Simulation summary

crystalline MoVN2 gate on Al2O3, with 4.5 interfacial O atoms per nm²
functional: DFT-r2SCAN
remark: a learned potential made the glass
Φ_m of the separated electrode: 5.713 eV

ScAuSn(110) (F-43m) grown on PtP2(110) (Pa-3)
functional: r2SCAN+rVV10
W_sep: 2.38 J m-2
shortest interatomic distance across the interface: 2.42 Å
interfacial dipole shift: -0.95 eV

P-4m2 AlInAs2(100) [zincblende (110)] on F-43m InAs(110)
functional: r2SCAN+rVV10 with dielectric-dependent hybrid r2SCAN band edges
remark: not checked against measurements
hole barrier from AlInAs2 into InAs: -0.30 eV
electron barrier from InAs into AlInAs2: 1.00 eV

I-42d ZnSnP2(100) on F-43m CuBr(100), fit 2
functional: r2SCAN+rVV10 with dielectric-dependent hybrid r2SCAN band edges
remark: not checked against measurements
hole barrier from ZnSnP2 into CuBr: 0.94 eV
electron barrier from CuBr into ZnSnP2: 0.04 eV

Pd3S(110) (Cmcm) on MgAl2O4(110) (Fd-3m)
functional: r2SCAN+rVV10 with HSE06 band edges
remark: this method failed a lab check: a barrier's change between two metals on one substrate
Φ_Bn: 3.66 eV
Φ_Bp: 3.61 eV

Cu2GeSe3(010) (Cc)/La2Hf2O7(110) (Fd-3m) heterojunction
functional: r2SCAN+rVV10 with HSE06 band edges
hole barrier from Cu2GeSe3 into La2Hf2O7: 2.40 eV
electron barrier from La2Hf2O7 into Cu2GeSe3: -3.02 eV

CeO2(110) (Fm-3m) grown on Cu3TaSe4(110) (P-43m)
functional: r2SCAN+rVV10
shortest interatomic distance across the interface: 1.97 Å

InGaAs2(001) (P-4m2) [zincblende (100)] grown on BaGeO3(001) (P212121)
functional: r2SCAN+rVV10
W_sep: 0.76 J m-2
shortest interatomic distance across the interface: 1.93 Å
interfacial dipole shift: 2.08 eV

interface of Al0.5Ga0.5N with Al0.3125Ga0.6875N, coherently strained to (10−10)-oriented GaN
functional: HSE06+SOC
remark: this method failed a lab check: barrier for holes
hole barrier from Al0.5Ga0.5N into Al0.3125Ga0.6875N: -0.092 eV

MgB2(0001) (P6/mmm) grown on TiSb2(112) (I4/mcm)
functional: r2SCAN+rVV10
W_sep: 2.23 J m-2
shortest interatomic distance across the interface: 2.18 Å
Φ(MgB2) − Φ(TiSb2): 1.14 eV

Pm-3m TaIr3(111) on P63/mmc La(0001)
functional: r2SCAN+rVV10
W_sep: 3.76 J m-2
shortest interatomic distance across the interface: 2.65 Å
Φ(TaIr3) − Φ(La): 1.85 eV

interface between In(101) and corundum-structured Ga2O3(11−20)
functional: r2SCAN+rVV10
remark: this method failed a lab check: a work of adhesion's change between two substrates
W_sep: 0.62 J m-2
adhesion work (no more than twice the surface energy of the metal): 0.62 J m-2
contact angle: 79 °

Ia-3 La2O3(110) on Fm-3m Pt(110)
functional: r2SCAN+rVV10
remark: this method missed its lab check
zero-frequency relative permittivity of the film in the normal direction: 16.7

Pt dopant on the interfacial Ni site of the NiGe(212)/Ge(001) contact, 1.55·10¹⁴ at./cm²
functional: DFT-r2SCAN
remark: the contact is strongly strained; an idealized interface; this method failed its lab check
segregation energy E_seg from the NiGe interior: -0.17 eV

LaSe(100) (Fm-3m) grown on Nb3B4(001) (Immm)
functional: r2SCAN+rVV10
W_sep: 1.93 J m-2
shortest interatomic distance across the interface: 2.58 Å
Φ(LaSe) − Φ(Nb3B4): -1.79 eV

C(0001) (P63/mmc) grown on HfO2(111) (Fm-3m)
functional: r2SCAN+rVV10
shortest interatomic distance across the interface: 3.02 Å
interfacial dipole shift: -0.29 eV